DFT results

DFT-PBEsol run on (101) surface of α-cristobalite SiO2 with 4.9 Q³ silanols/nm², band of the Sn-O stretch of OH bonded to Hf and Sn (one mode per cell) at the reacting site after the step Sn-O-H* + HfCl4 → Sn-O-HfCl3* + HCl (earlier: SnCl4 binds at O-H and loses Cl as HCl, then H2O replaces the grafted group's Cl with OH, releasing HCl (three times)), 1.6 nm² per periodic cell (remark: such values missed their lab check in r2SCAN+rVV10; the product may have lower forms; less sure, as it couples to atoms that were held) finished: harmonic wavenumber = 484 cm-1
DFT-PBEsol run on bare Ru(0001), band of the skeletal bend at N bonded to two C and two Ru (mixed with the rock of CH3 bonded to N; the higher in wavenumber of 2 such; one mode per cell) at the reacting site after the step Ta(NMe2)5 → Ta(NMe2)4* + NMe2*, 1.0 nm² cell (remark: such values missed their lab check in r2SCAN+rVV10; another conformer than in r2SCAN+rVV10; the product may have lower forms) finished: harmonic wavenumber = 513 cm-1